First-principles data

With r²SCAN, we obtain for Pt2FeAl (space group P4/mmm) a product of resistivity and electron mean free path along the least favourable axis of 15.0 ×10⁻¹⁶ Ω m².

Calculations on SrLa4Te5 (space group #12) with r2SCAN+rVV10 yield a product of resistivity and electron mean free path along the least favourable axis of 37.2 ×10⁻¹⁶ Ω m².

With r²SCAN, we obtain for Y3Co2Au (space group #123) a product of resistivity and electron mean free path along the least favourable axis of 46.2 ×10⁻¹⁶ Ω m².

Calculations on CaSc2Ni3 (space group #123) with r²SCAN yield a product of resistivity and electron mean free path along the least favourable axis of 10.9 ×10⁻¹⁶ Ω m².

Calculations on HfMnSi (space group #189) with r²SCAN yield a product of resistivity and electron mean free path along the least favourable axis of 59.4 ×10⁻¹⁶ Ω m² and a transport spin polarization of 20 %.

Calculations on LiCd3 (space group #194) with r²SCAN yield a product of resistivity and electron mean free path along the least favourable axis of 12.7 ×10⁻¹⁶ Ω m².

With r²SCAN, we obtain for Sc2TiPd9 (space group #123) a product of resistivity and electron mean free path along the least favourable axis of 18.3 ×10⁻¹⁶ Ω m².

With r²SCAN, we obtain for Pd9Ga2Te (space group #123) a product of resistivity and electron mean free path along the least favourable axis of 23.2 ×10⁻¹⁶ Ω m².

Calculations on Tb2Al (space group #62) with r²SCAN yield a product of resistivity and electron mean free path along the least favourable axis of 32.5 ×10⁻¹⁶ Ω m².

With r²SCAN, we obtain for Sr2MgGa3Al4 (space group #115) a product of resistivity and electron mean free path along the least favourable axis of 134 ×10⁻¹⁶ Ω m².

With r²SCAN, we obtain for LaYIr4Si4 (space group P4/mmm) a product of resistivity and electron mean free path along the least favourable axis of 23.0 ×10⁻¹⁶ Ω m².

With r²SCAN, we obtain for Y6ZnAl5 (space group #65) a product of resistivity and electron mean free path along the least favourable axis of 28.1 ×10⁻¹⁶ Ω m².

Calculations on Ba3Mg4Ag2 (space group #12) with r²SCAN yield a product of resistivity and electron mean free path along the least favourable axis of 32.4 ×10⁻¹⁶ Ω m².

Calculations on Sr3Zn2 (space group #127) with r²SCAN yield a product of resistivity and electron mean free path along the least favourable axis of 26.2 ×10⁻¹⁶ Ω m².

Calculations on Sc3Ru4Ga (space group #123) with r²SCAN yield a product of resistivity and electron mean free path along the least favourable axis of 9.64 ×10⁻¹⁶ Ω m².

Calculations on PrCo2Ge2 (space group #139) with r²SCAN yield a product of resistivity and electron mean free path along the least favourable axis of 19.3 ×10⁻¹⁶ Ω m².

Calculations on ScHf3Ti2 (space group #189) with r²SCAN yield a product of resistivity and electron mean free path along the least favourable axis of 28.4 ×10⁻¹⁶ Ω m².

With r²SCAN, we obtain for Y3Ni4Al2 (space group #12) a product of resistivity and electron mean free path along the least favourable axis of 27.3 ×10⁻¹⁶ Ω m².

Calculations on ScMgZr2C (space group P4/mmm) with r²SCAN yield a product of resistivity and electron mean free path along the least favourable axis of 23.6 ×10⁻¹⁶ Ω m².

Calculations on BaPt3As (space group #63) with r²SCAN yield a product of resistivity and electron mean free path along the least favourable axis of 39.2 ×10⁻¹⁶ Ω m².

With r²SCAN, we obtain for La6Ru2Ga (space group C2/m) a product of resistivity and electron mean free path along the least favourable axis of 21.0 ×10⁻¹⁶ Ω m².

With r²SCAN, we obtain for CaAg4Al4 (space group #87) a product of resistivity and electron mean free path along the least favourable axis of 36.3 ×10⁻¹⁶ Ω m².

Calculations on La4As2SeS (space group #74) with r2SCAN+rVV10 yield a product of resistivity and electron mean free path along the least favourable axis of 23.0 ×10⁻¹⁶ Ω m².

With r²SCAN, we obtain for Y2ZrGaN (space group #123) a product of resistivity and electron mean free path along the least favourable axis of 21.5 ×10⁻¹⁶ Ω m².